First-principles data

Crystal & Symmetry & Theory & a-axis length [angstrom] & b lattice parameter [angstrom] & Lattice parameter c [angstrom] & ρ [g cm⁻³] & Average nearest-neighbor distance [angstrom] & Smallest first-neighbour distance of strontium [angstrom] \\
\hline
As$_2$BaCdSr & Cmc2$_1$, no. 36 & DFT-HSE06 & 4.545 & 17.63 & 7.652 & 5.278 & 2.930 & 3.074 \\